Calculated properties

With DFT (LDA), we obtain for Mo₅Ta₃ (space group Im-3m, No. 229) a lowest q = 0 optical phonon frequency ν_opt (minus sign if imaginary) of 142.0 cm⁻¹.
Calculations on AlCuNiZr (space group F-43m, No. 216) with DFT-PBEsol yield a V/N of 14.3 A^3/atom.
With DFT (LDA), we obtain for AsHg₂I₂ (space group P-1, No. 2) (at 4 GPa) a calculated minimum vertical band gap of 1.277 eV.
With DFT-HSE06, we obtain for GaPt₃Ti₂ (space group P4/mmm, No. 123) a bulk modulus B_0 of 195 GPa.
Calculations on InPdSn (space group F-43m, No. 216) with DFT-HSE06 yield a DOS within ~0.2 eV of E_F of 0.293 states/eV per atom, a mean carrier speed at the Fermi energy of 12.23 10⁵ m/s, a polycrystalline shear modulus in the Voigt-Reuss-Hill approximation of 29.23 GPa, a Young's modulus E in the Hill approximation of 78.52 GPa, an elastic tensor component C11 of 119.3 GPa and an elastic tensor component C12 of 65.38 GPa.
Calculations on Cd₆S₂Se₃Te (space group P3m1, No. 156) with r2SCAN+rVV10 yield an E_f of -0.70 eV/atom.
With DFT-HSE06, we obtain for MgSe₂Zn (space group P-4m2, No. 115) (at 2 GPa) a V/N of 23.9 A^3/atom.
With RPA@r2SCAN, we obtain for Pt₃Si₂ (space group P-3m1, No. 164) an E_f of -0.45 eV/atom.
Calculations on Cd₂HgMg₂SeTe₄ (space group Cm, No. 8) ((010) plane strained biaxially by -2%) with DFT (LDA) yield a calculated electronic band gap of 0.57 eV.
Calculations on stannite Cu₂HgSiTe₄ with WC (remark: without LO-TO splitting) yield a highest Γ-point phonon frequency of 349 cm⁻¹.
With DFT-r2SCAN, we obtain for AlCuIn₄Se₈ (space group P-42m, No. 111) (remark: doubtful) a hole conductivity effective mass (directional harmonic mean) of 1.629 m0.
With DFT (LDA), we obtain for CsF₅RbSb (space group Amm2, No. 38) (remark: doubtful: it includes the strain energy of another functional's geometry) a formation energy referenced to the Cmcm phases of Rb₂SbF₅ and Cs₂SbF₅ of 6.040 meV atom⁻¹.
Calculations on wurtzite beryllium sulfide with DFT-PBEsol yield a lowest q = 0 optical phonon frequency ν_opt (minus sign if imaginary) of 154.3 cm⁻¹, a directionally averaged lattice thermal conductivity κ_L at 300 K of 146.0 W/(m K), an in-plane (⊥ c) lattice thermal conductivity at 300 K of 150.2 W/(m K), a c-axis component of the lattice thermal conductivity tensor at 300 K of 137.6 W/(m K) and an average κ_L at 300 K (isotopically pure) of 158.4 W/(m K).
When CuZn (Pm-3m) is measured, the Poisson's ratio is 0.356 (298 K, adiabatic, Hill average of single-crystal elastic constants, ultrasonic). Calculations on beta-brass (CuZn) (space group Pm-3m) with DFT-PBEsol yield a Poisson's ratio (Hill) of 0.375.
With DFT-r2SCAN, we obtain for Au₃PS₄ (space group P-43m, No. 215) (remark: without LO-TO splitting) a highest Γ-point phonon frequency of 425 cm⁻¹.
Calculations on NiV₄Zn (space group P4/mmm, No. 123) with BEEF-vdW yield a V/N of 13.1 A^3/atom.
Calculations on TiAuIn2 (space group P4/mmm) (-3.6% uniaxial strain along [001]) with rev-vdW-DF2 yield a lowest q = 0 optical phonon frequency ν_opt (minus sign if imaginary) of 40.77 cm⁻¹.
With DFT-PBEsol, we obtain for BaMgPd2Zn2 (space group P-3m1) (+1% biaxial strain in the (11-20) plane) a lowest q = 0 optical phonon frequency ν_opt (minus sign if imaginary) of 58.56 cm⁻¹.
In experiments on Cs2Te (Pnma), the formation enthalpy is -361.42 kJ/mol (solution calorimetry). With DFT-r2SCAN, we obtain for cesium telluride (space group Pnma, No. 62) an E_f of -1.25 eV/atom.
With DFT-r2SCAN, we obtain for Pb2SeS (space group C2/m) a highest phonon frequency at q = 0 for the cell used in the calculation of 202.8 cm⁻¹.
Calculations on Pb₇Sn₃ (space group C2/m, No. 12) (fixed In₇Sn₃ cell) with DFT-r2SCAN yield a lowest q = 0 optical phonon frequency ν_opt (minus sign if imaginary) of 16.01 cm⁻¹.
With DFT-r2SCAN, we obtain for Fe₃Ga (space group Immm, No. 71) (+2% uniaxial deformation along [010]) a lowest q = 0 optical phonon frequency ν_opt (minus sign if imaginary) of 124.3 cm⁻¹.
With PET-OMAD-S (machine-learned potential), we obtain for Ba₄BiOP (space group I4mm, No. 107) (remark: without LO-TO splitting) a highest Γ-point phonon frequency of 292 cm⁻¹.
With DFT (LDA), we obtain for AuCNb₂ (space group P6₃/mmc, No. 194) a V/N of 14.4 A^3/atom.
With DFT-r2SCAN, we obtain for BrF₃PdRbTl (space group Pm, No. 6) ((001) plane strained biaxially by -2%) a V/N of 21.8 A^3/atom.
With WC, we obtain for Ir₂MoTa (space group I-4m2, No. 119) a DOS within ~0.2 eV of E_F of 0.883 states/eV per atom and a mean carrier speed at the Fermi energy of 4.074 10⁵ m/s.
With HSE12s, we obtain for AlGaNb₂Zr₂ (space group Cmcm, No. 63) (remark: doubtful: the cell and its end members may not have kept one structure) a formation energy referenced to the I4/mmm phases of ZrNbGa and ZrNbAl of 1.620 meV atom⁻¹.
With DD-RSH-CAM, we obtain for lanthanum arsenate (space group I4₁/amd, No. 141) a calculated minimum vertical band gap of 8.187 eV.
Calculations on Cu2AlTlSe4 (space group I-4) with DFT-HSE06 yield a calculated minimum vertical band gap of 0.710 eV.
Calculations on Cd₅LiPd₂ (space group Cmmm, No. 65) with DFT-HSE06 (remark: doubtful: it relaxed to a cell whose proportions differ from the given one's by over 8%) yield an E_f of -0.39 eV/atom.
Calculations on Mg₃Si₂Sr₃Zn (space group P-62m, No. 189) with DFT-PBEsol yield an E_f of -0.30 eV/atom.
Calculations on In₂NP (space group Pmc2₁, No. 26) with MACE-MPA-0 (machine-learned potential) yield an E_f of -0.02 eV/atom.